First-principles data

Compound & Symmetry & Method & Result & expt. \\
\hline
LaPtZn2 & Cmcm & r²SCAN & DOS at EF 0.43 per eV per atom & - \\
Yb4Ge3Si & Pmm2 & r²SCAN & average Bader charge of Yb 1.31 e; average Bader charge of Ge -1.33 e; average Bader charge of Si -1.24 e & - \\
SrPd4Si4 & P4_2/nmc & r²SCAN & maximum ρλ over the transport axes 23.1 ×10⁻¹⁶ Ω m² & - \\
CoNb2O6 & Pbcn & r2SCAN+U shifted to the HSE06 gap & E_onset (direct absorption, α = 1/μm) 3.86 eV; calculated optical absorption onset relative to Eg 0.22 eV; E_onset (direct absorption, α = 10/μm) 4.27 eV; α_direct at λ = 589 nm 0.00 per μm; η_max of an ideal 0.5 μm thick solar cell (direct transitions only) 0.3 % & - \\
CoNi5 & P4/mmm & r²SCAN & nearest-neighbour spacing d(Co–Co) 2.45 Å; nearest-neighbour spacing d(Ni–Ni) 2.45 Å & - \\
Ba3Ni4Ga2 & C2/m & r²SCAN & unscreened plasma energy of the conduction electrons 2.92 eV; smallest principal Drude plasma energy ħω_p 1.56 eV; lowest plasmon energy ħω_pl 10.01 eV; −Re(ε)/Im(ε) at a wavelength of 633 nm 0.12; absorptance averaged over the solar spectrum in the opaque limit 44 %; luminous transmittance of a 10 nm thick film 33 % & - \\
CrTa2Se6 & C2/m & r2SCAN+rVV10 & closest Ta–Se contact distance 2.50 Å; closest Cr–Se contact distance 2.53 Å & - \\
PbS & P63/m & HSE06 & calculated minimum vertical gap between the valence and conduction bands 2.26 eV; calculated E_gap with SO coupling 1.54 eV; calculated minimum direct band gap with spin-orbit coupling 1.62 eV & PbS (phase not stated): band gap 0.41 eV (bulk value); PbS (rocksalt, Fm-3m): smallest direct gap 0.41 eV (300 K, direct) \\
TiNb2Pt & P42/mmc & r²SCAN & calculated E_gap with SO coupling 0.00 eV & - \\
ScFeAl4 & Pmma & r²SCAN & Drude plasma energy ħΩ_p 2.46 eV; Fermi velocity vF (rms) 3.23 ×10⁵ m/s; product of electrical resistivity ρ and carrier mean free path λ 28.4 ×10⁻¹⁶ Ω m²; ωp,min 2.22 eV; ħω_p (max) 2.80 eV; ρ × λ (best axis) 21.8 ×10⁻¹⁶ Ω m² & - \\
MgNi5B2 & Immm & r²SCAN & maximum ρλ over the transport axes 15.9 ×10⁻¹⁶ Ω m² & - \\
Fe5Co3 & I4/mmm & r²SCAN & λ at the reflectance dip 410 nm; reflectivity at the bottom of the spectral dip 51 % & - \\
TlPdRhF6 & P312 & r²SCAN & average Bader charge of Tl 0.95 e; average Bader charge of Pd 1.30 e; average Bader charge of Rh 1.66 e; average Bader charge of F -0.65 e & - \\
Co(NO3)2·2H2O & P21/c & r2SCAN+U+rVV10 & me* (12° from [100]) 4.6 mₑ; electron effective mass me* along the b direction 11 mₑ; electron effective mass at 12° from c* 16 mₑ & - \\
CaMn3(CO3)4 & R32 & HSE06 & max. abs. magnetic moment per Mn atom (within atomic spheres) 4.26 Bohr magnetons & - \\
Sr3LaZnRuO8 & Amm2 & HSE06 & calculated minimum vertical gap between the valence and conduction bands 2.65 eV & - \\